{"formula": "CoNiO2", "sg": "#10", "case": "under biaxial strain of +2.4% in the (100) plane, other dimensions fixed", "xc": "DFT-PBE", "calculated band gap [eV]": 0.00}
{"formula": "ordered Sn1.5Ge1.5N4", "sg": "#146", "xc": "DFT-PBE", "density [g/cm³]": 6.023, "mean distance to the nearest neighbour [Å]": 1.911, "lattice constant a [Å]": 10.19, "lattice constant c [Å]": 6.314, "mean distance from the Sn site to its 4 nearest neighbours [Å]": 2.039}
{"formula": "InMnO2", "sg": "#33", "xc": "PBE+U", "net moment [μB per atom]": 0.00}
{"formula": "MgCu2HfO4", "sg": "P-6m2", "xc": "AM05", "remark": "doubtful: it includes the strain energy of another functional's geometry", "energy of formation [eV per atom]": -1.71}